indium zinc oxide (amorphous, 1 In per 2 Zn), Zn atom (bonded to 4 O; 2.37 Å from the defect) at interstitial H (charge -1; as H on metal; nearest metals Zn at 1.6 Å, In at 1.8 Å, Zn at 2.4 Å, Zn at 2.9 Å and Zn at 3.1 Å); r2SCAN meta-GGA (remark: such values missed their lab check; a learned potential made the glass; usually not the lowest form at this charge); quadrupole coupling C_Q of ⁶⁷Zn 16.4 MHz; field-gradient asymmetry η 0.45
amorphous In-Zn oxide (In:Zn = 1:5), Zn atom (bonded to 4 O at 1.96 to 2.01 Å), defect-free, quenched sample 5; HSE06 on r2SCAN geometries (remark: such values missed their lab check; a learned potential made the glass; the sign means little, as η is near 1); quadrupole coupling C_Q of ⁶⁷Zn -12.2 MHz
gallium zinc oxide (amorphous, 1 Ga per 5 Zn), Zn atom (bonded to 3 O and 1 H; to 4 O without the defect; 1.74 Å from the defect) at an O vacancy holding two H (charge +2; as one H on metal and a hydroxyl; the missing O was bonded to 4 Zn; nearest metals Zn at 1.9 Å, Zn at 2.0 Å, Zn at 2.4 Å, Zn at 2.7 Å and Zn at 3.5 Å); LAK on r2SCAN geometries (remark: such values missed their lab check; a learned potential made the glass); quadrupole coupling C_Q of ⁶⁷Zn 22.3 MHz
amorphous Ga-Zn oxide (Ga:Zn = 1:1), Zn atom (bonded to 4 O; 3.87 Å from the defect) at an O vacancy (charge 0; the missing O was bonded to 1 Ga and 3 Zn; nearest metals Zn at 1.5 Å, Zn at 1.6 Å, Zn at 1.9 Å, Ga at 1.9 Å and Zn at 3.7 Å); HSE06 on r2SCAN geometries (remark: such values missed their lab check; a learned potential made the glass); quadrupole coupling C_Q of ⁶⁷Zn -13.0 MHz